Computed values

CHNH2 adsorbate on Mo5Si3(110), Si-terminated was studied in optB88-vdW//rev-vdW-DF2 (remark: the same calculation in rev-vdW-DF2 missed its lab check), where its formation energy E_f with respect to gaseous CH4, NH3 and H2 equals 0.78 eV.

Within r2SCAN ΔSCF on HSE06 geometries, an added O atom (bonded to 2 Si at 1.59 to 1.78 Å with an angle of 134°; 0.5 Å into the amorphous Si4O5N2 from the interface) at a Si dangling bond (backed by three Si, a model of the Pb1 centre) with added O (charge -1; 0.2 Å into the Si from the interface) in a stack of Si4O5N2-covered Si(001) (remark: atoms' shifts narrowly missed their lab check; one small model of the interface) is found to have an O 1s core-electron binding energy shift (ΔCEBE), zeroed at the interior average of the amorphous Si4O5N2 film without the defect of -3.12 eV.

Within transition-state theory on PBEsol with r2SCAN+rVV10's prefactor, a single Cu adatom on Al(111) (remark: the same calculation in r2SCAN+rVV10 missed its lab check on barriers; the prefactor is assumed, and may be tenfold off) is found to have a k_ex per path, adatom ↔ surface atom (T = 25 °C) of 30000 s⁻¹, a k_ex per path, adatom ↔ surface atom (T = 100 °C) of 1.2e+06 s⁻¹, a k_ex per path, adatom ↔ surface atom (T = 250 °C) of 7.7e+07 s⁻¹ and a k_ex per path, adatom ↔ surface atom (T = 400 °C) of 7.8e+08 s⁻¹.

An O atom (bonded to 1 In and 3 Zn at 1.96 to 2.15 Å) in non-crystalline In–Ga–Zn oxide with [In]:[Ga]:[Zn] = 5:1:6 (pristine, quenched model 6) was studied in HSE06 on r2SCAN geometries (remark: such values missed their lab check; a learned potential made the glass), where its C_Q(¹⁷O) equals -2.34 MHz.

Within ωB97M-V without VV10//ωB97X-D3(BJ), gaseous YPhCl2 (name: dichloro(phenyl)yttrium) (remark: not checked against measurements) is found to have a static electronic polarizability (α_xx + α_yy + α_zz)/3 of 20.3 Å³.

Within r2SCAN meta-GGA, an O atom (bonded to 2 Hf at 1.99 to 2.11 Å and 2 Zr at 2.14 to 2.82 Å; 3.3 Å from the defect's centre; 3.9 Å into the orthorhombic Hf0.5Zr0.5O2 from the electrode's outer plane that the polarization points towards) at N on O's site (1.5 Å outside the electrode's outer plane that the polarization points towards) in a stack of orthorhombic Hf0.5Zr0.5O2 between TiN(111) electrodes with 5.6 more O per nm² (remark: one small model of the interface; the oxide has a head-to-head domain wall) is found to have an O Bader charge (ground state) of -1.34 e and an occupancy gain of the atom carrying the core hole (states within about ±1 eV of E_F) of 0.00.

GaAs (F-43m) with Ca on 3.12% of the Ga sites (6.9×10²⁰ cm⁻³) (periodic array of neutral dopants, at the undoped r2SCAN lattice, no spin-orbit coupling) was studied in HSE06 on r2SCAN geometries (remark: not checked against measurements), where its impurity potential seen by holes 0.27 eV from E_V at a crystal momentum transfer of 0.55 Å⁻¹ (rms matrix element × V_cell) equals 89 eV Å³.

Tc_Si in beta-Si3N4 (spin state with total moment 0 μB for defect charge -1 and 1 μB for defect charge -2) was studied in DD-r2SCAN (remark: a lower electronic state was found; such values missed their lab check), where its vertical emission energy for radiative electron capture at charge state -1 equals 0.91 eV, its E_abs for electron photoemission to the conduction band from q = -2 (vertical) equals 2.67 eV, its vertical emission energy for radiative capture of a hole by the defect in charge state -2 equals 4.28 eV and its vertical hole photoionization energy of the defect in charge state -1 equals 6.04 eV.